* hydroxylated monoclinic-HfO2(-111) carrying 2.3 terminal and 2.3 bridging OH/nm², recoil ejection of OH from the surface, 8.009 eV center-of-mass recoil of OH along the outward normal, with its O atom 1.22 Å below the highest atom and 2 O-Hf bonds to the substrate, cell area 1.31 nm², T = 0 K, one trajectory: r2SCAN molecular dynamics gain in potential energy (at 64.92 fs) 6.32 eV
* pristine W(110) after an uptake of 3.5 H atoms nm⁻², recoil ejection of WH from the surface, outward normal recoil on the WH moiety as a whole, bridging ligands shared with neighbours included, surface coordination 10 W-W/2 H-W, W 1.06 Å down from the highest atom, 0.85 nm² surface cell, 0 K, 10.88 eV, one trajectory: r2SCAN molecular dynamics gain in potential energy (at 174.62 fs) 9.64 eV, gain in potential energy (at 234.34 fs) 9.82 eV, gain in potential energy (at 305.45 fs) 10.09 eV
* pristine Mo(110) after an uptake of 10.7 H atoms nm⁻², recoil ejection of MoH from the surface, collective kick of the MoH unit (shared ligands in) along the surface normal, outward, 10 Mo–Mo, 2 Mo–H and 2 H–Mo bonds to the surface, Mo at −1.06 Å relative to the highest atom, 0.84 nm² cell, 0 K, one 8.915 eV trajectory: r2SCAN molecular dynamics gain in potential energy (at 13.89 fs) 1.19 eV, gain in potential energy (at 27.09 fs) 2.49 eV, gain in potential energy (at 40.98 fs) 3.59 eV, gain in potential energy (at 57.6 fs) 4.73 eV, gain in potential energy (at 77.4 fs) 5.86 eV, gain in potential energy (at 101.6 fs) 6.94 eV